Simulation summary

BEEF-vdW on rev-vdW-DF2 geometries run on clean GaN(10-10), ordered monolayer of the thiol C11H22S (R-SH → RS* + H*, R = undec-10-enyl, H* on a surface anion) (remark: not checked against measurements; a small difference, which magnifies errors) finished: differential reaction energy per molecule from 2.43 to 3.04 molecules/nm² (negative = favorable) = -3.1 eV, differential reaction energy per molecule from 3.04 to 4.06 molecules/nm² (negative = favorable) = -3.0 eV
RPBE run on S substituting for Cu at the (211) twin boundary in θ-CuAl2, 1.36 solute atoms per nm² (remark: not checked against measurements; may include another fault beside the boundary) finished: segregation energy from the same sort of site in bulk CuAl2 (negative if bound) at the most stable site = -0.46 eV
HSE06-D3(BJ)//r2SCAN+rVV10 run on H-covered InN(000-1), reaction H* + H* → H2(g) (recombinative desorption) at two neighbouring top atoms (N-H and N-H), H on three top atoms in four, 1.30 nm² cell (remark: not checked against measurements) finished: reaction energy to the separated products = 5.06 eV
HISS run on complex of one oxygen vacancy and 2 fluorine atoms near the interface of orthorhombic-phase HfO2(100) on amorphous SiO2, 0.7 Å into the orthorhombic HfO2 from interface 1 (remark: one site in one model; not checked against measurements) finished: binding energy (positive if bound) relative to 2 free F atoms (Fermi level at the CBM of orthorhombic HfO2) = 12.48 eV
r2SCAN+rVV10 run on (001)-oriented polar orthorhombic ZrO2 (space group Pca2_1) between short-circuited (110)-oriented molybdenum electrodes, 8 cation planes thick, bcc Mo strained to fit the film, abrupt single-domain model, polarization counted from cubic fluorite, with 1 O added for each outermost cation at its top interface, polarized toward the top interface (remark: the same calculation in HSE06 missed its lab check) finished: φBn at the interface where P points from the electrode into the film = 1.39 eV, conduction-band offset from the electrode Fermi level (P toward the interface) = 1.41 eV, depth of the valence-band maximum below the electrode Fermi level (P away from the interface) = 3.02 eV, hole barrier height for polarization directed toward the interface = 2.99 eV
PBEsol ΔSCF on r2SCAN+rVV10 geometries run on Al2O3 (amorphous, bare surface), N atom (bonded to 3 H, and to Al of the surface) of intact adsorbed NH3, coverage 0.90 per nm² (remark: one small patch, and a learned potential made the glass) finished: N 1s binding energy (referenced to the vacuum level of the adsorbate-free surface, calibrated to one measured line) = 407.59 eV
HSE06 ΔSCF on r2SCAN+rVV10 geometries run on hydroxylated monoclinic HfO2(001), with 7.6 bridging OH per nm², O atom (bonded to 2 H, and to Hf of the surface; donating 2 H bonds to O) of intact adsorbed H2O, coverage 0.95 per nm² (remark: its lab check passed, but had no case like this) finished: O 1s binding energy (referenced to the vacuum level of the adsorbate-free surface, calibrated to one measured line) = 538.97 eV, XPS chemical shift of O 1s from the substrate component = 3.66 eV
PBEsol run on α-cristobalite SiO2(101) surface with 4.9 single silanol groups per nm², band of the Si-O stretch of O bonded to Hf and Si (one mode per cell) at the reacting site after the step Hf-O-H* + GaMe3 → Hf-O-GaMe2* + CH4 (earlier: HfCl4 binds at O-H and loses Cl as HCl, then H2O replaces the grafted group's Cl with OH, releasing HCl (three times)), 1.6 nm² cell (remark: the product may have lower forms) finished: average length of the bonds undergoing the stretching vibration = 1.622 Å